Relaxed structures from a DFT study of the reaction Rh(Cp)* → Rh(cyclo[CCHCHCHCH])* + H* on Al/Rh-terminated RhAl(110) precovered with 3.0 Cl per nm²

They can include metastable forms and reference structures, such as a clean host or a free molecule. Learned potentials proposed many of the starting structures, and made any amorphous part.

A slab (Al32Cl3Rh32), relaxed in rev-vdW-DF2 with the first 32 atoms held:
67
Lattice="10.3569 0 0 -3.4523 9.7646 0 0 0 25" pbc="T T F"
Rh 0.863 1.221 6
Al 3.452 1.221 6
Rh 6.042 1.221 6
Al 8.631 1.221 6
Al 0 3.662 6
Rh 2.589 3.662 6
Al 5.178 3.662 6
Rh 7.768 3.662 6
Rh -0.863 6.103 6
Al 1.726 6.103 6
Rh 4.315 6.103 6
Al 6.905 6.103 6
Al -1.726 8.544 6
Rh 0.863 8.544 6
Al 3.452 8.544 6
Rh 6.042 8.544 6
Al 0 0 8.114
Rh 2.589 0 8.114
Al 5.178 0 8.114
Rh 7.768 0 8.114
Rh -0.863 2.441 8.114
Al 1.726 2.441 8.114
Rh 4.315 2.441 8.114
Al 6.905 2.441 8.114
Al -1.726 4.882 8.114
Rh 0.863 4.882 8.114
Al 3.452 4.882 8.114
Rh 6.042 4.882 8.114
Rh -2.589 7.324 8.114
Al 0 7.324 8.114
Rh 2.589 7.324 8.114
Al 5.179 7.324 8.114
Rh 0.845 1.219 10.201
Al 3.448 1.224 10.216
Rh 6.035 1.209 10.203
Al 8.627 1.221 10.227
Rh 2.585 3.679 10.202
Rh 7.77 3.66 10.177
Rh -0.861 6.101 10.177
Al 1.723 6.106 10.226
Rh 4.303 6.102 10.198
Al 6.901 6.104 10.219
Rh 0.872 8.554 10.203
Rh 6.039 8.556 10.199
Al -0.018 3.674 10.274
Al 5.171 3.66 10.251
Al 3.459 8.541 10.278
Al -1.726 8.551 10.252
Rh 6.053 4.918 12.235
Rh 7.739 7.298 12.236
Rh 2.552 0.1 12.255
Rh 7.751 0.088 12.268
Rh 4.211 2.442 12.256
Al 1.623 2.513 12.322
Al 6.809 2.503 12.343
Rh 9.387 2.451 12.276
Rh 0.816 4.978 12.274
Rh 2.501 7.307 12.267
Al -0.091 7.392 12.344
Al 5.155 7.34 12.38
Al 3.538 4.841 12.476
Al 8.624 4.886 12.453
Al -3.385 9.694 12.477
Al 1.802 9.708 12.462
Cl 4.085 0.772 14.302
Cl 9.261 0.758 14.324
Cl 2.37 5.649 14.326
